Crystal & System & Functional & Remark & Result \\
\hline
bare Mo(110) & ordered monolayer of the carboxylic acid C7H5F9O2 (R-COOH → RCOO* + ½ H2, R = 1H,1H,2H,2H-perfluorohexyl) & r²SCAN+rVV10 on rev-vdW-DF2 geometries & not checked against measurements; a small difference, which magnifies errors; at one density or more, a carboxylate has bent over, and binds through its carbon too & reaction energy per added molecule (on going from 2.38 to 2.86 per nm², negative if favourable) -2.6 eV; reaction energy per added molecule (on going from 2.86 to 3.58 per nm², negative if favourable) -3.4 eV \\
clean Ru(10-10) single-crystal surface & ordered monolayer of the phosphonic acid C4H11O3P (R-PO(OH)2 → RPO3H* + ½ H2, R = butyl) & optB88-vdW on rev-vdW-DF2 geometries & not checked against measurements; a small difference, which magnifies errors & reaction energy per added molecule (on going from 3.49 to 4.36 per nm², negative if favourable) -3.2 eV \\
adsorbate-free RuAl(110) & ordered monolayer of the sulfonic acid C4H10O3S (R-SO3H → RSO3* + ½ H2, R = butyl) & r²SCAN+rVV10 on rev-vdW-DF2 geometries & not checked against measurements; r2SCAN+rVV10's magnetism here may be an artefact; a small difference, which magnifies errors & reaction energy per added molecule (on going from 3.19 to 3.99 per nm², negative if favourable) -1.7 eV \\
clean Ni(111) single-crystal surface & ordered monolayer of the thiol C6HF5S (R-SH → RS* + ½ H2, R = pentafluorophenyl) & r²SCAN+rVV10 on rev-vdW-DF2 geometries & not checked against measurements; a small difference, which magnifies errors; at one density or more, a lower structure may have been missed & reaction energy per added molecule (on going from 2.75 to 3.21 per nm², negative if favourable) -2.7 eV \\
clean Ag(111) single-crystal surface & ordered monolayer of the thiol C11H25NS (R-SH → RS* + ½ H2, R = 11-aminoundecyl) & r²SCAN+rVV10 on rev-vdW-DF2 geometries & not checked against measurements; without the metal adatoms that real thiolates bind; a small difference, which magnifies errors & reaction energy per added molecule (on going from 3.97 to 4.63 per nm², negative if favourable) -1.7 eV; reaction energy per added molecule (on going from 4.63 to 5.56 per nm², negative if favourable) -1.6 eV \\
bare hex-La2O3(0001) & ordered monolayer of the phosphonic acid C6H7O3P (R-PO(OH)2 → RPO3H* + H*, R = phenyl, H* on a surface anion) & r²SCAN+rVV10 on rev-vdW-DF2 geometries & not checked against measurements; a small difference, which magnifies errors; at one density or more, protons moved, so the layer isn't quite the equation's product; at one density or more, includes a rearrangement of the surface & reaction energy per added molecule (on going from 2.99 to 3.74 per nm², negative if favourable) -3.9 eV; reaction energy per added molecule (on going from 3.74 to 4.99 per nm², negative if favourable) -0.2 eV \\
clean rutile TiO2 (110) surface & ordered monolayer of the carboxylic acid C7H5F9O2 (R-COOH → RCOO* + H*, R = 1H,1H,2H,2H-perfluorohexyl, H* on a surface anion) & rev-vdW-DF2 & not checked against measurements; sensitive to the slab's thickness; a small difference, which magnifies errors; at one density or more, protons moved, so the layer isn't quite the equation's product & reaction energy per added molecule (on going from 2.61 to 3.49 per nm², negative if favourable) -1.2 eV \\
adsorbate-free NiAl(110) & ordered monolayer of the amine C6H7N (R-NH2 → RNH2*, R = phenyl) & r²SCAN+rVV10 on rev-vdW-DF2 geometries & not checked against measurements; a small difference, which magnifies errors & reaction energy per added molecule (on going from 3.46 to 4.33 per nm², negative if favourable) -0.6 eV \\